Within DFT (PBEsol), Ge diffusion along the Σ7 (321)[-111] symmetric tilt grain boundary in fcc Al (remark: the same calculation in r2SCAN missed its lab check) is found to have a segregation energy relative to the most stable site in bulk Al (negative = favourable) of -0.27 eV.